Within BEEF-vdW on rescaled rev-vdW-DF2 geometries, substitutional Rh at the Si site 0.7 Å below the Si/Ti-terminated TiSi(210) surface (cell axes ordered b < c < a) (remark: the same calculation in rev-vdW-DF2 missed its lab check on pure metals) is found to have a Rh_Si defect formation energy with chemical potentials from solid Rh and solid Si of 0.76 eV and a segregation energy E_seg with respect to the same type of site at a depth of 5.0 Å (negative if this site is favoured) of -0.29 eV.